First-principles data

## trigonal RuCo2Si6 (No. 164)
LDA results
remark: doubtful: it includes the strain energy of another functional's geometry
ΔEf: -0.50 eV/atom

## cubic ScPb2SbS6 (No. 225)
PBEsol results
ΔEf: -0.43 eV/atom

## SnSb2S2Te2 (I-4m2)
PBEsol results
remark: doubtful: it includes the strain energy of another functional's geometry
ΔEf: -0.06 eV/atom

## gamma-CuBr, initialized in the I-4m2 phase
PET-MAD-S 1.6+D3(BJ) (machine-learned potential) results
ΔEf: -0.43 eV/atom
observed: formation enthalpy = -104.6 kJ/mol (298 K)

## rhombohedral PbGeCSi (No. 160)
PBEsol results
ΔEf: 0.28 eV/atom

## orthorhombic ScZrGa2 (No. 47)
SCAN results
remark: doubtful: it includes the strain energy of another functional's geometry
ΔEf: -0.64 eV/atom

## monoclinic TaNb2C3 (No. 8)
LAK results
remark: doubtful: it includes the strain energy of another functional's geometry
ΔEf: -0.20 eV/atom

## tetragonal Sr2HfTaO6 (No. 123)
PBE results
ΔEf: -3.11 eV/atom

## A15 V3Si (No. 223)
PBE results
ΔEf: -0.47 eV/atom
observed: formation enthalpy = -150.62 kJ/mol (298 K)

## orthorhombic FeCoB2 (No. 38)
PET-OMat-S (machine-learned potential) results
ΔEf: -0.36 eV/atom

## rhombohedral CdHgTe2 (No. 160)
PET-MAD-S 1.6 (machine-learned potential) results
ΔEf: -0.40 eV/atom

## tetragonal HfSiC2 (No. 115)
PBE results
ΔEf: -0.02 eV/atom

## Ni4GeSi3 (Pm)
LDA results
ΔEf: -0.54 eV/atom

## TaNi6Ge3Si3 (P-6m2)
LDA results
remark: doubtful: it includes the strain energy of another functional's geometry
ΔEf: -0.43 eV/atom

## trigonal Mg3Zn5O8 (No. 156), ordering with P3m1 symmetry, 25% of pairs unlike
PBEsol results
ΔEf: -1.92 eV/atom

## monoclinic YNbNiZn (No. 6)
revPBE results
remark: doubtful: it includes the strain energy of another functional's geometry
ΔEf: -0.04 eV/atom

## rhombohedral Au2SbCl (No. 160)
PBEsol+D4 results
ΔEf: 0.10 eV/atom

## hexagonal InGaAlAs3 (No. 186)
r2SCAN results
ΔEf: -0.45 eV/atom

## trigonal BiSbS2 (No. 156)
PBE+D3(BJ) results
ΔEf: -0.32 eV/atom

## monoclinic HfMoV2S8 (No. 10)
LDA results
ΔEf: -1.02 eV/atom

## Y5N3P2 (R-3m)
PET-OMat-S (machine-learned potential) results
ΔEf: -1.60 eV/atom

## rhombohedral GeSi9 (No. 160)
PBE results
ΔEf: 0.01 eV/atom

## Al4PAs3 (Amm2)
PBEsol results
ΔEf: -0.47 eV/atom

## monoclinic MgMn2Ga7Sn2 (No. 15)
PBE results
ΔEf: -0.04 eV/atom